Calculations on the reaction O-H* + HfCp(OMe)3 → O-Hf(C5H5)(OMe)2* + MeOH (HfCp(OMe)3 = (cyclopentadienyl)trimethoxohafnium) at a full inhibitor layer of bis(dimethylamino)dimethylsilane (bound by SiMe2(NMe2)2 + H* → SiC4H12N* + C2H7N; 2.1 per nm²) on amorphous SiO2 with 4.1 OH per nm² (1.45 nm² cell, gas at 10 Pa) with transition-state theory on rev-vdW-DF2//r2SCAN+rVV10 (remark: not checked against measurements; one patch of a glass that a learned potential made; the slab has a lower form; with estimated vibrations) yield a log10 of the net rate per site in s⁻¹, ignoring competing reactions (150 °C) of -8.6, a log10 of the net rate per site in s⁻¹, ignoring competing reactions (250 °C) of -8.1 and a log10 of the net rate per site in s⁻¹, ignoring competing reactions (350 °C) of -7.8.
With transition-state theory on optB88-vdW//r2SCAN+rVV10, we obtain for the reaction Cl* + aniline → NHPh* + HCl on β-Si3N4(0001) with 6.0 Cl and 6.0 NH per nm² (1.50 nm² cell, gas at 10 Pa) (remark: r2SCAN+rVV10 missed its lab check on sticking probabilities) a log10 of the net rate per site in s⁻¹, ignoring competing reactions (150 °C) of -16.9, a log10 of the net rate per site in s⁻¹, ignoring competing reactions (250 °C) of -14.0, a log10 of the net rate per site in s⁻¹, ignoring competing reactions (350 °C) of -12.0 and a log10 of the net rate per site in s⁻¹, ignoring competing reactions (450 °C) of -10.5.
Calculations on the reaction MoCl5 → MoCl4* + Cl* at a full inhibitor layer of butanoic acid (bound by nPrCOOH + OH* → C4H7O2* + H2O; 4.5 per nm²) on a-Al2O3 slab with 7.2 surface OH per nm² (supercell area 1.11 nm², p_gas = 10 Pa) with transition-state theory on r2SCAN+rVV10 (remark: not checked against measurements; from a constrained structure, not a true saddle; one patch of a glass that a learned potential made; the final products' energy is unknown; the slab has a lower form; with estimated vibrations) yield a log10 of the net rate per site in s⁻¹, ignoring competing reactions (250 °C) of -27.4, a log10 of the net rate per site in s⁻¹, ignoring competing reactions (400 °C) of -21.8 and a log10 of the net rate per site in s⁻¹, ignoring competing reactions (550 °C) of -18.3.
Calculations on the reaction HfCl4 → HfCl3* + Cl* at a full inhibitor layer of hexafluoroacetylacetone (enol) (bound by Hhfac → C5HO2F6* + ½ H2; 2.5 per nm²), less one molecule per cell, on clean Ru(0001) (supercell area 1.57 nm², p_gas = 10 Pa) with transition-state theory on rev-vdW-DF2//r2SCAN+rVV10 (remark: not checked against measurements; the product can fall back, so it assumes a further step that takes 1 s; with estimated vibrations) yield a log10 of the net rate per site in s⁻¹, ignoring competing reactions (150 °C) of -0.6, a log10 of the net rate per site in s⁻¹, ignoring competing reactions (250 °C) of -0.4 and a log10 of the net rate per site in s⁻¹, ignoring competing reactions (350 °C) of -0.2.
With transition-state theory on r2SCAN+rVV10, we obtain for the reaction Mo(CO)6 → Mo(CO)5* + CO* at a full inhibitor layer of N,N-dimethylaniline (bound by PhNMe2 → C8H10N* + ½ H2; 2.0 per nm²), less one molecule per cell, on clean W(110) (supercell area 1.48 nm², p_gas = 10 Pa) (remark: not checked against measurements; from a constrained structure, not a true saddle; other bonds change too; the product can fall back, so it assumes a further step that takes 1 s; with estimated vibrations) a log10 of the net rate per site in s⁻¹, ignoring competing reactions (150 °C) of 2.1, a log10 of the net rate per site in s⁻¹, ignoring competing reactions (250 °C) of 1.7 and a log10 of the net rate per site in s⁻¹, ignoring competing reactions (350 °C) of 1.5.